* Sr2ZrN2 in P-3m1: vdW-DF-cx formation enthalpy -1.15 eV atom⁻¹
* Sc4TaN5 in C2/m: r2SCAN meta-GGA formation enthalpy -2.04 eV atom⁻¹